Computed values

tetragonal As1 La1 O1 Pt1 in No. 129
functional: LAK
electronic density of states near the Fermi level (within about 0.2 eV): 0.348 states/eV per atom

tetragonal Au1 Rh1 Ta1 Zn1 in No. 119
functional: DFT-r2SCAN
electronic density of states near the Fermi level (within about 0.2 eV): 0.929 states/eV per atom
avg. Fermi velocity v$_{F}$: 2.357 10⁵ m/s

trigonal Ba1 La2 Se3 in No. 164
functional: DFT (LDA)
electronic density of states near the Fermi level (within about 0.2 eV): 0.459 states/eV per atom

hexagonal Bi2 Mn6 Ni1 in No. 189
functional: DFT-HSE06
electronic density of states near the Fermi level (within about 0.2 eV): 0.169 states/eV per atom
maximum local spin moment: 4.486 Bohr magnetons

cubic Ba2 Ir1 O6 in No. 225
functional: SCAN
electronic density of states near the Fermi level (within about 0.2 eV): 0.626 states/eV per atom

L12 PdCu3 in Pm-3m, +2% uniaxial strain along [001]
functional: TPSS
electronic density of states near the Fermi level (within about 0.2 eV): 0.379 states/eV per atom
avg. Fermi velocity v$_{F}$: 6.940 10⁵ m/s

A15 Cr$_{3}$Ir, under biaxial strain of +3% in the (001) plane
functional: r²SCAN+rVV10
electronic density of states near the Fermi level (within about 0.2 eV): 1.502 states/eV per atom
strain-induced change in total energy: 33.68 meV atom⁻¹
direction-averaged in-plane stress σ$_{ip}$ (positive for tension): 14.03 GPa

Pu2Rh2In in P4/mbm, +2.4% uniaxial strain along [100]
functional: PBEsol+SOC
electronic density of states near the Fermi level (within about 0.2 eV): 2.437 states/eV per atom
maximum local spin moment: 4.391 Bohr magnetons
maximum absolute local orbital moment: 2.527 Bohr magnetons

monoclinic Ge2 Si4 Ti2 W1 in No. 12
functional: DFT-r2SCAN
electronic density of states near the Fermi level (within about 0.2 eV): 0.412 states/eV per atom

PuIn2 in Fd-3m
functional: DFT-r2SCAN
remark: doubtful: the average over energy may be far from the value at the Fermi level itself, and can even change the other way
electronic density of states near the Fermi level (within about 0.2 eV): 1.540 states/eV per atom

orthorhombic Pd1 Si2 Zr2 in No. 71, under 1.5 GPa
functional: DFT-r2SCAN
electronic density of states near the Fermi level (within about 0.2 eV): 0.564 states/eV per atom

Al3Mo2Cu in P4/mmm, +2% biaxial strain in the (001) plane
functional: DFT (LDA)
electronic density of states near the Fermi level (within about 0.2 eV): 0.562 states/eV per atom

YCo3B2 in P6/mmm
functional: OFR2
electronic density of states near the Fermi level (within about 0.2 eV): 0.537 states/eV per atom

monoclinic Fe1 Ni2 S4 in No. 12, same cell size and shape as FeV$_{2}$S$_{4}$
functional: DFT (LDA)
electronic density of states near the Fermi level (within about 0.2 eV): 0.726 states/eV per atom
degree of spin polarisation around E$_{F}$: -29.93 %
maximum local spin moment: 0.572 Bohr magnetons

RuNi3Pt2 in P3m1
functional: DFT-PBEsol
electronic density of states near the Fermi level (within about 0.2 eV): 1.563 states/eV per atom
degree of spin polarisation around E$_{F}$: -42.49 %
maximum local spin moment: 0.677 Bohr magnetons
magnetocrystalline anisotropy energy E$_{MCA}$ (positive favors an easy axis): -0.033 meV atom⁻¹
magnetocrystalline anisotropy energy density (positive for an easy axis): -0.412 MJ/m³
orbital magnetic moment of the most magnetic element: 0.047 Bohr magnetons

tetragonal Ca3 La1 Pd4 in No. 123
functional: SOGGA
electronic density of states near the Fermi level (within about 0.2 eV): 0.363 states/eV per atom